CaAl2S4 (I422) (-0.8% uniaxial strain along [100]) was studied in TASK (remark: doubtful), where its mh* (harmonic average over directions) equals 1.131 m_0.